Relaxed structures from a DFT study of the aqueous cleavage of the Si-O bond of Si(OH)3-OC2H5 (a cluster model of deposited SiO2) by OH⁻; 3 further explicit waters

They can include metastable forms and fragments. Learned potentials proposed many of the starting structures.

The reactants' complex (2 C, 15 H, 8 O and 1 Si atoms, charge -1, singlet), relaxed in B3LYP-D4 in a continuum of water:
26
pbc="F F F"
C 1.755 0.215 -2.878
C 0.611 0.93 -2.187
O 0.05 0.081 -1.173
Si -1.365 0.429 -0.352
O -1.172 1.891 0.398
O -1.707 -0.783 0.605
O -2.527 0.817 -1.473
O -1.659 -0.215 3.193
O 0.54 1.364 2.538
O 1.864 -0.513 0.91
O 0.058 -2.588 1.336
H 2.194 0.865 -3.651
H 2.547 -0.048 -2.158
H 1.404 -0.711 -3.362
H -0.174 1.197 -2.915
H 0.964 1.866 -1.721
H -0.55 1.86 1.163
H -1.724 -0.459 2.218
H 1.377 -0.253 0.097
H -1.459 -1.046 3.648
H 1.103 0.725 2.041
H -0.168 0.801 2.931
H 1.382 -1.331 1.173
H -2.865 0.09 -2.015
H -0.633 -1.934 1
H 0.152 -3.248 0.634

The products' complex (2 C, 15 H, 8 O and 1 Si atoms, charge -1, singlet), relaxed in B3LYP-D4 in a continuum of water:
26
pbc="F F F"
C -1.95 0.112 -0.779
C -2.303 1.481 -0.215
O -1.253 2.049 0.575
Si 2.113 0.519 -0.078
O 2.336 -0.301 -1.503
O 3.63 1.114 0.276
O 1.288 1.921 -0.366
O 1.466 -0.387 1.058
O 0.513 -2.288 -2.098
O -0.484 0.395 2.579
O 0.309 -2.662 0.575
H -2.782 -0.268 -1.393
H -1.05 0.163 -1.411
H -1.763 -0.614 0.028
H -3.225 1.419 0.392
H -2.496 2.195 -1.031
H 1.668 -0.987 -1.742
H 4.333 0.454 0.353
H 0.344 1.962 -0.067
H 0.339 -2.5 -1.143
H -1.085 1.474 1.366
H -0.308 -1.88 -2.415
H 0.317 0.107 2.024
H -0.116 0.855 3.347
H -0.601 -2.56 0.889
H 0.759 -1.773 0.779

An intermediate (2 C, 15 H, 8 O and 1 Si atoms, charge -1, singlet), relaxed in B3LYP-D4 in a continuum of water:
26
pbc="F F F"
C -1.511 0.676 -2.735
C -1.39 -0.104 -1.435
O -0.073 0.002 -0.91
Si 0.697 -1.297 0.012
O 0.559 -2.338 -1.31
O -0.58 -1.238 1.147
O 1.527 -2.573 0.915
O 2.074 0.658 2.893
O -0.701 1.192 2.475
O 0.004 2.486 0.104
O 2.048 -0.28 0.228
H -1.268 1.74 -2.579
H -2.54 0.616 -3.127
H -0.826 0.275 -3.499
H -1.648 -1.162 -1.61
H -2.116 0.284 -0.695
H 0.931 -3.211 -1.124
H -0.488 -1.926 1.822
H 1.979 -2.255 1.709
H 1.123 0.903 2.897
H -0.534 1.798 1.719
H -0.75 0.31 2.037
H -0.665 2.993 -0.379
H -0.008 1.579 -0.315
H 2.196 0.305 1.985
H 1.959 0.57 -0.225
